Simulation summary

Compound & Symmetry & Case & Theory & Remark & Result \\
\hline
Ru(0001)-p(2×2)-O (θ = 1/4, hcp sites) & - & Cl atom (bonded to Zr, and to 2 Ru of the surface) of intact adsorbed ZrCl4, surface concentration Γ = 0.99 nm⁻² & r²SCAN on r²SCAN+rVV10 geometries & - & ground-state Bader charge of Cl -0.58 e; Bader charge on core-ionised Cl, counting the hole's positive charge -0.04 e; number of electrons gained by the adsorbate on core-hole formation from Bader analysis, which overestimates the charge transfer 0.58 \\
amorphous Si$_3$N$_4$ with 4.3×10¹⁴ cm⁻² NH$_2$ and 4.3×10¹⁴ cm⁻² NH & - & reaction N-H* + Hf(NMe2)4 → N-Hf(NMe2)3* + HNMe2 (Hf(NMe2)4 = tetrakis(dimethylamido)hafnium) at a full inhibitor layer of benzotriazole (bound by benzotriazole + NH2* → C6H4N3* + NH3; 3.4 per nm²), less one molecule per cell,, in-plane cell area 1.16 nm², pressure of the gas 10 Pa & transition-state theory on rev-vdW-DF2//r²SCAN+rVV10 & not checked against measurements; its edge-sharing tetrahedra may be unusually reactive; one patch of a glass that a learned potential made; the slab has a lower form; with estimated vibrations & log10 of the net turnover frequency in s⁻¹ at 150 °C, neglecting competing reactions -17.7; log10 of the net turnover frequency in s⁻¹ at 250 °C, neglecting competing reactions -15.7; log10 of the net turnover frequency in s⁻¹ at 350 °C, neglecting competing reactions -14.2 \\
Si(100)-(2×1), with one H on each dimer atom & - & C atom (in C4H9O; bonded to 3 H and C) of reacted butanal (turned into C4H9O (with H from the slab, on Si)), coverage 0.85 per nm² & HSE06 ΔSCF on r²SCAN+rVV10 geometries & other products may be lower & BE(C 1s) relative to E$_{vac}$ of the surface prior to adsorption (single-line experimental calibration) 289.46 eV \\
MgF2(110) & - & reaction Mg* + 2 F* + NH3(g) → Mg vacancy + MgF2(NH3)(g) at a top Mg atom (originally bonded to 5 F), 1.58 nm² cell & ωB97M-V//r²SCAN+rVV10 & not checked against measurements & overall reaction energy per atom removed 4.73 eV \\
bare W(110) & - & reaction Hf(MeCp)2Me(OMe) → Hf(MeCp)2(OMe)* + Me* (Hf(MeCp)2Me(OMe) = methoxo(methyl)bis(methylcyclopentadienyl)hafnium) at a full inhibitor layer of ethanol (bound by EtOH → C2H5O* + ½ H2; 6.7 per nm²), less one molecule per cell,, 1.48 nm² cell, gas at 10 Pa & transition-state theory on rev-vdW-DF2//r²SCAN+rVV10 & not checked against measurements; a product has no bond to the surface, and might desorb; an unconfirmed saddle; the reference layer relaxed to a lower form; with estimated vibrations & log10 of the net turnover frequency in s⁻¹ at 150 °C, neglecting competing reactions -23.8; log10 of the net turnover frequency in s⁻¹ at 250 °C, neglecting competing reactions -20.4; log10 of the net turnover frequency in s⁻¹ at 350 °C, neglecting competing reactions -19.3 \\
Co(Me-amd)2 adsorbed on Si-terminated CoSi2(111) & - & Me-amd: N,N'-dimethylacetamidinate & rev-vdW-DF2 & - & zero-point energy change on adsorption (ΔZPE) 0.14 eV; net Bader charge of the adsorbate -1.09 e; ΔΦ$_{ads}$ at an area of 1.49 nm² per adsorbate -1.63 eV; highest harmonic vibrational frequency of the adsorbate 3067 cm⁻¹ \\
wurtzite Al$_{0.67}$Sc$_{0.33}$N alloyed with In at 2.08% of the cation sites & - & fully relaxed, single Al$_{31}$Sc$_{16}$InN$_{48}$ SQS, single domain & DFT-r2SCAN & the same calculation in r2SCAN+rVV10 missed its lab check & piezoelectric charge coefficient (d33) 20.4 pm/V; piezoelectric charge coefficient (d31) -7.4 pm/V; piezoelectric charge coefficient (d15) -2.4 pm/V; effective piezoelectric coefficient d33,f of a clamped film along c 11.23 pm/V \\
bare monoclinic HfO2(-111) & - & ordered monolayer of the amine C10H6F17N (R-NH2 → RNH2*, R = 1H,1H,2H,2H-perfluorodecyl), 2.29 molecules per nm², 1 per cell & rev-vdW-DF2 & this kind of calculation missed its lab check; such changes were mostly too negative & ΔΦ (vacuum level shift, no band bending) -0.65 eV \\
CH$_3$ on Mo(321) & - & lateral cell area: 1.11 nm² & RPBE//rev-vdW-DF2 & - & ΔE$_{ads}$ per adsorbate (mean, 10.8 nm^-2, negative = exothermic) -1.44 eV \\
amorphous In-Ga-Zn oxide (In:Ga:Zn = 2:1:3) & - & O atom (bonded to 2 In, 1 Ga and 1 Zn; to 1 In, 1 Ga and 2 Zn without the defect; 2.58 Å from the defect) at an O vacancy holding one H (charge +1; as H on metal; the missing O was bonded to 2 In and 2 Zn; nearest metals In at 1.9 Å, Zn at 1.9 Å, In at 2.4 Å, Zn at 2.4 Å and Zn at 3.7 Å) & DFT-r2SCAN & not checked against measurements; a learned potential made the glass; without the cell's charged background, about 0.2 eV higher per unit of positive charge; with the core hole its sign may differ & initial-state oxygen 1s core-electron binding energy minus its mean value in the film without defects -0.36 eV; initial-state O 1s core-level shift (CLS) from the same atom's binding energy in the pristine structure 0.17 eV \\
atomic Cl adsorbed on amorphous SiO2 with 2.1 OSiMe3 and 2.1 OH per nm² & - & coverage 0.69 per nm² & ωB97M-V//r²SCAN+rVV10 & not checked against measurements; distant slab atoms move, so it may depend on the cell's size; one small patch, and a learned potential made the glass; the surface is metastable, as it has a lower form; at best metastable, as a reacted form is lower in r2SCAN+rVV10 & E$_{slab}$+ads − E$_{slab}$ − E$_{ads}$,free -0.17 eV; adsorption energy referenced to half a gas-phase Cl$_2$ molecule 1.08 eV \\
SiCl(CH$_3$)$_3$(ads) → Si(CH$_3$)$_3$(ads) + Cl(ads) on the Cu(111) surface & - & - & rev-vdW-DF2 & not checked against measurements & reaction energy relative to isolated adsorbed species, without coadsorbate interactions -0.13 eV \\
GaN(0001), with OH on three in four of the top Ga atoms and H2O on the rest & - & reaction O-H* + Hf(NMe2)4 → O-Hf(NMe2)3* + HNMe2 (first ligand exchange), 1.05 nm² cell & RPBE//r²SCAN+rVV10 & not checked against measurements; includes a rearrangement after desorption; other bonds change too; the polar slab has an unscreened field & desorption energy of the gaseous product -1.54 eV \\
x = 1.5 composition of a-SiOₓ modeled by Si$_{44}$O$_{66}$ & - & one H2 molecule, in the ring of 8 Si and 6 O forming one cell's limiting constriction, whose centre lies 2.05 Å from the nearest atom of the undistorted network, shortest contact 2.05 Å for H···O & r²SCAN on r²SCAN+rVV10 geometries & not checked against measurements; the glass is a bond-switching model & activation energy of permeability (peak of the lowest-barrier path across the glass, gas-phase reference) 0.58 eV; overall diffusion barrier along the optimal minimum-energy path (MEP) through the glass, referenced to the lowest-energy site 0.62 eV \\
hexagonal MoP & P$\bar{6}$m2, No. 187 & unsupported (0001) film with a thickness of 0.8 nm, made, 5 atomic layers, Mo-terminated on both sides, ordered Cl adlayer of 5.5 atoms/nm² on the top surface & RPBE on rescaled r²SCAN geometries & - & electronic density of states D(E$_F$) per atom of the conducting material 1.14 states/(eV atom) \\
reaction ReO$_2$F$_3$(g) → ReO$_2$F$_2$(g) + F(g) & - & - & ωB97M-V//ωB97X-D3(BJ) & not checked against measurements & bond dissociation energy D_0 3.99 eV \\
freestanding (10$\bar{1}$0)-oriented film of wurtzite AlN (P63mc, 6 cation layers thick) & - & 2×1 supercell, 2 NH$_3$ adsorbed on each surface per 31 Å² cell & PBEsol on r²SCAN+rVV10 geometries & not checked against measurements & γ$_{surf}$ (mean of both faces, relative to the crystal and free NH3 at 0 K) 0.01 J/m2; formation energy from bulk wurtzite (P63mc) and free NH$_3$ molecules at 0 K 1.2 meV per cation; [E(slab + n NH$_3$) − E(bare slab) − n E(NH$_3$)]/n -2.258 eV \\
the aqueous reaction CH3COOH + Zn(OH)(OZn(OH)(H2O)2)(H2O)2 → Zn(OH)(OC(O)(CH3))(H2O)2 + Zn(OH)2(H2O)2 & - & undissociated molecules at 1 mol/L in pure water, no explicit solvent & ωB97M-V/C-PCM//B3LYP-D4 & checked against only a few measurements & reaction Gibbs energy Δ$_r$G at 25 °C 30.9 kJ mol⁻¹ \\
amorphous phase of InGaZnO$_4$ (270 K/ps quench) & - & O atom (bonded to 2 In and 1 Ga; to 3 In without the defect; 3.06 Å from the defect) at an O vacancy holding one H (charge -1; as H on metal; the missing O was bonded to 2 In, 1 Ga and 1 Zn; nearest metals Ga at 1.8 Å, Zn at 1.9 Å, In at 2.3 Å, In at 3.5 Å and In at 3.6 Å) & HSE06 on r²SCAN geometries & such values missed their lab check; a learned potential made the glass; metals trap two of the electrons, and in HSE06 such forms are almost never as stable as charge +1; includes a lasting rearrangement of the glass & ¹⁷O quadrupole coupling constant (C_Q) 3.78 MHz \\
the gas-phase ion-pair formation e⁻ + 1-C6H12 → CH2CHCH2CH2⁺ (rearranged) + C2H5⁻ + e⁻ & - & parent molecule: 1-hexene & ωB97M-V//ωB97X-D3(BJ) & not checked against measurements & thermochemical onset at 0 K 10.53 eV \\
diamond-cubic Ge & Fd-3m & interstitial Au & DFT-r2SCAN & - & nearest-neighbour distance d$_{NN}$ of Au (neighbour: Ge), charge +1 2.51 Å \\
mixed-dimer (2×4) reconstruction of clean InP(001) & - & neutral Si atom on P's site, lateral cell area of 2.77 nm² & rev-vdW-DF2//r²SCAN+rVV10 & r2SCAN+rVV10 missed its lab check; a carrier lies partly on the slab's underside & segregation energy from the seventh atomic layer to the top atomic layer (negative if favourable) -0.20 eV; segregation energy from the seventh atomic layer to the third atomic layer (negative if favourable) -0.22 eV; segregation energy from the seventh atomic layer to the fifth atomic layer (negative if favourable) -0.11 eV \\
reaction Rh(Cp)* → Rh* + (Cp)* on Al/Rh-terminated RhAl(110) & - & - & r²SCAN+rVV10//rev-vdW-DF2 & this method puts whole depositions too far uphill & reaction energy relative to isolated adsorbed species, without coadsorbate interactions 0.91 eV \\
amorphous Al$_2$O$_3$ surface bearing 7.2 OH groups per nm² & - & reaction O-H* + MoCl5 → O-MoCl4* + HCl at a full inhibitor layer of (dimethylamino)dimethyl(octyl)silane (bound by SiMe2(nOct)(NMe2) + H* → SiC10H23* + C2H7N; 2.7 per nm²), less one molecule per cell,, slab cell with a surface area of 1.11 nm² & r²SCAN+rVV10 & not checked against measurements; energies may be too low, as the slab itself rearranged; one patch of a glass that a learned potential made; the slab has a lower form & apparent activation energy relative to the separated reactants -0.10 eV; reaction barrier from the adsorbed state 0.77 eV; shift of the transition-state energy by the inhibitor, inhibited less uninhibited surface, each at its best site 1.22 eV; energy change of reaction from isolated reactants to adsorbed products -0.69 eV; reaction energy including product desorption, relative to the separated reactants -0.88 eV \\
hexagonal SiC (4H, P6₃mc) containing 3.8×10²⁰ N atoms/cm³ in place of 0.781% of the C atoms & - & uncharged dopants in a regular array, each on a hexagonal site next to 4 silicon atoms, r2SCAN lattice as before doping, 3m symmetry at the dopant, SOC ignored & LAK on r²SCAN geometries & the same calculation in HSE06 missed its lab check; another form is close in energy, and other methods may prefer it & theoretical bandgap shift upon doping, measured between the host-like band edges -0.015 eV \\
tetragonal CaPd$_2$P$_2$ & I4/mmm, No. 139 & orientation-averaged, single crystal, diffuse surface scattering (p = 0) & PBEsol + a Boltzmann size-effect model & not checked against measurements; its bulk resistivity comes from a calculation that missed its lab check & 295 K resistivity of a square nanowire, 5 nm × 5 nm cross-section 50.1 micro-ohm cm; 295 K resistivity of a square nanowire, 10 nm × 10 nm cross-section 35.6 micro-ohm cm; 295 K resistivity of a square nanowire, 20 nm × 20 nm cross-section 28.2 micro-ohm cm; 295 K resistivity of a square nanowire, 50 nm × 50 nm cross-section 23.8 micro-ohm cm \\
amorphous In-Ga-Zn oxide (In:Ga:Zn = 3:1:1) & - & O atom (bonded to 2 Ga and 1 Zn; 3.74 Å from the defect) at interstitial H (charge -1; as H on metal; nearest metals In at 1.9 Å, In at 2.0 Å, In at 2.7 Å, Zn at 2.9 Å and In at 3.2 Å) & DFT-r2SCAN & such values missed their lab check; a learned potential made the glass; usually not the lowest form at this charge; includes a lasting rearrangement of the glass & ¹⁷O quadrupole coupling constant (C_Q) 4.34 MHz; quadrupolar asymmetry 0.59 \\
La5Ni2Al3 & Cmcm & r2SCAN structure, axes b < c < a & r²SCAN + spin-orbit coupling & - & (ρ₀λ)_a, constant mean free path 29.7 ×10⁻¹⁶ Ω m²; ρ₀λ product along b (constant mean free path approximation) 36.0 ×10⁻¹⁶ Ω m²; ρ₀λ product along c (constant mean free path approximation) 24.6 ×10⁻¹⁶ Ω m²; ρ$_{0λ}$ from the directionally averaged conductivity in the constant-mean-free-path approximation 29.4 ×10⁻¹⁶ Ω m² \\
monoclinic (P21/c) HfO2 with Ba on 3.12% of the cation sites and compensating vacancies on 1.56% of the O sites & - & stress-free, one quasi-random Hf31BaO63 cell & DFT-HSE06 & - & mean strain-clamped static permittivity, electronic plus ionic 17.4; lowest principal static dielectric constant at constant strain 14.8; intermediate principal static dielectric constant (strain-clamped) 18.3; largest principal static dielectric constant at fixed strain 19.0 \\
orthorhombic Al$_3$Ni & Pnma, No. 62 & vacant aluminum site & RPBE & the same calculation in r2SCAN missed its lab check on diffusion in compounds & effective energy of formation of the defect at 300 °C, stoichiometric crystal 1.35 eV \\
cubic Ta & Im$\bar{3}$m, No. 229 & isolated [110] nanowire with a diameter of 0.44 nm, made, 4 atoms per period & DFT-r2SCAN & magnetic here, unlike the bulk, perhaps spuriously & mean change in bond length after relaxation, relative to the as-cut structure -7.9 %; largest center-to-center distance between atoms across the nanowire 2.4 Å \\
monoclinic WO$_3$ & P2$_1$/c, No. 14 & substitutional germanium impurity at the tungsten site & DD-RSH-CAM & - & nearest-neighbour distance d$_{NN}$ of Ge (neighbour: O), charge -2 1.78 Å; Ge off-site displacement, q = -2 0.06 Å \\